Calculated properties

amorphous As–Se (20 at.% As and 80 at.% Se) was studied in r2SCAN+rVV10 (remark: a learned potential made the glass), where its density equals 4.279 g/cm³, its Young's modulus equals 12.3 GPa, its mean coordination equals 2.20, its mean bond length equals 2.396 Å and its formation energy equals 0.0311 eV/atom.